Simulation summary

With hybrid DFT (HSE06), we obtain for Pd on Zn's site in wurtzite ZnO in P63mc (charge +1, spin 3/2, about C3v symmetry, nucleus: Zn with 4 O at 1.95 to 2.01 Å, 3.3 Å from the atom with the most spin, mean of 6 alike) a quadrupole coupling eQVzz/h of ⁶⁷Zn of 10.3 MHz, a field-gradient asymmetry η of 0.30, a net spin on the atom (in its Voronoi cell) of 0.005 electrons, a net s spin on the atom (in its PAW sphere) of -0.001 electrons, a net p spin on the atom (in its PAW sphere) of -0.001 electrons and a net d spin on the atom (in its PAW sphere) of 0.007 electrons.